Computed values

orthorhombic Ag11CuSn4 [Fmm2]
functional: r²SCAN
longest distance from Ag to its first shell of neighbours: 3.090 Å

Ag3VO4 [P-1], +2% biaxial strain in the (001) plane
functional: r²SCAN
longest distance from Ag to its first shell of neighbours: 2.439 Å
strain normal to the (001) plane: -2.071 %

Ag5PS4Cl2 [Amm2], +1% uniaxial strain along [001]
functional: GGA-PBEsol
longest distance from Ag to its first shell of neighbours: 2.597 Å
mean transverse strain: -0.357 %

monoclinic Ag2Ni3Sn2 [C2/m], +1.5% [010] uniaxial strain
functional: GGA-PBE
longest distance from Ag to its first shell of neighbours: 2.876 Å
mean transverse strain: -0.527 %

orthorhombic AgNiCu2Al4 [Pmmm], +4.5% (001) biaxial strain
functional: GGA-PBE
longest distance from Ag to its first shell of neighbours: 3.133 Å
strain normal to the (001) plane: -7.562 %

Ag3Cu3In2 [Pmm2], -1% uniaxial strain along [100]
functional: GGA-PBEsol
longest distance from Ag to its first shell of neighbours: 3.309 Å
mean transverse strain: 0.418 %

monoclinic KSc2AgO4 [C2/m], -1.5% [100] uniaxial strain
functional: GGA-PBEsol
longest distance from Ag to its first shell of neighbours: 2.308 Å
mean transverse strain: 0.391 %

Ag7In5 [Imm2], +1.6% uniaxial strain along [100]
functional: GGA-PBEsol
longest distance from Ag to its first shell of neighbours: 3.194 Å
mean transverse strain: -0.467 %

monoclinic Ag2CuSn [P21/m], +1% (001) biaxial strain
functional: GGA-PBEsol
longest distance from Ag to its first shell of neighbours: 3.118 Å
strain normal to the (001) plane: -1.695 %

orthorhombic Li3Ag2F5 [Immm], +0.8% (001) biaxial strain
functional: GGA-PBEsol
longest distance from Ag to its first shell of neighbours: 2.593 Å
strain normal to the (001) plane: -0.640 %

LiAgF4 [P21/c], +3% uniaxial strain along [100]
functional: GGA-PBEsol
longest distance from Ag to its first shell of neighbours: 1.931 Å
mean transverse strain: -0.954 %

monoclinic AuAgTe4 [P2/c], -4.5% (100) biaxial strain
functional: GGA-PBEsol
longest distance from Ag to its first shell of neighbours: 2.842 Å
strain normal to the (100) plane: 1.769 %

orthorhombic CoAu2Ag [Pmm2], +1.5% (001) biaxial strain
functional: GGA-PBE
longest distance from Ag to its first shell of neighbours: 2.893 Å
strain normal to the (001) plane: -2.112 %

monoclinic RbAgAu6S4 [Cm]
functional: GGA-PBE
longest distance from Ag to its first shell of neighbours: 2.861 Å

orthorhombic AgInAsCl [I212121], -2% (001) biaxial strain
functional: GGA-PBE
longest distance from Ag to its first shell of neighbours: 2.535 Å
strain normal to the (001) plane: 2.155 %

orthorhombic Zr2CoAg [Amm2]
functional: GGA-PBE
longest distance from Ag to its first shell of neighbours: 3.326 Å

monoclinic AgAlSeTe [Cc], -1.2% (001) biaxial strain
functional: GGA-PBE
longest distance from Ag to its first shell of neighbours: 2.790 Å
strain normal to the (001) plane: 1.617 %

monoclinic TaW3Ag [Cm], pressure: 2.5 GPa
functional: r²SCAN
longest distance from Ag to its first shell of neighbours: 3.225 Å
change in volume: -1.002 %

orthorhombic Ag4Cu3Al [Pmm2], +1% (100) biaxial strain
functional: r²SCAN
longest distance from Ag to its first shell of neighbours: 2.875 Å
strain normal to the (100) plane: -1.092 %

orthorhombic MoAg [Cmmm]
functional: GGA-PBEsol
longest distance from Ag to its first shell of neighbours: 2.937 Å

MgAgCu [Imma]
functional: GGA-PBEsol
longest distance from Ag to its first shell of neighbours: 3.074 Å

monoclinic W4Mo2Ir3Ag3 [Pm], -2% (001) biaxial strain
functional: r²SCAN
longest distance from Ag to its first shell of neighbours: 2.881 Å
strain normal to the (001) plane: 1.939 %

orthorhombic AgAlO2 [Pna21], -1.2% (010) biaxial strain
functional: GGA-PBEsol
longest distance from Ag to its first shell of neighbours: 2.466 Å
strain normal to the (010) plane: 1.376 %

LiAgS2 [Pnnm], +0.75% uniaxial strain along [001]
functional: GGA-PBEsol
longest distance from Ag to its first shell of neighbours: 2.392 Å
mean transverse strain: -0.312 %

monoclinic Co2Ag2Al3 [Cm], +1% [001] uniaxial strain
functional: GGA-PBE
longest distance from Ag to its first shell of neighbours: 3.296 Å
mean transverse strain: -0.313 %

orthorhombic Ag3Cu3Sn2 [Pmm2]
functional: GGA-PBEsol
longest distance from Ag to its first shell of neighbours: 3.017 Å

Li2AgAlN2 [Pmn21]
functional: GGA-PBE
longest distance from Ag to its first shell of neighbours: 2.999 Å

orthorhombic Mo5Ag2 [Fmmm]
functional: r²SCAN
longest distance from Ag to its first shell of neighbours: 3.243 Å

monoclinic Ag5CuSn2 [P21/m], +2.4% [001] uniaxial strain
functional: GGA-PBEsol
longest distance from Ag to its first shell of neighbours: 3.164 Å
mean transverse strain: -0.853 %

orthorhombic AuAg2Bi2 [Cmce], +1.2% (100) biaxial strain
functional: r²SCAN
longest distance from Ag to its first shell of neighbours: 3.012 Å
strain normal to the (100) plane: -1.678 %

monoclinic Ni3Ag3Sn2 [Pm], +1% (001) biaxial strain
functional: GGA-PBEsol
longest distance from Ag to its first shell of neighbours: 3.243 Å
strain normal to the (001) plane: -0.964 %

LiAg3O2 [Ibam]
functional: GGA-PBEsol
longest distance from Ag to its first shell of neighbours: 2.108 Å